First-principles data

r²SCAN gives B diffusion along the coincidence interface of Ru(0001) with Ta-terminated WC-type TaN(0001) (periodic interface cell with 16:13 surface cells, 13.9° between the lattices, TaN strain 2.2% × 2.2%) (remark: this method missed its lab check; an idealized interface) an interstitial B migration energy along [2-1-10] of 2.75 eV and an interstitial B migration energy along [01-10] of 2.75 eV.
r²SCAN predicts that grain-boundary diffusion of B in the Σ9 (114)[1-10] symmetric tilt boundary of bcc Mo (remark: this method missed its lab check) has an interstitial B migration energy along [1-10] of 1.91 eV and an interstitial B migration energy along [22-1] of 3.57 eV.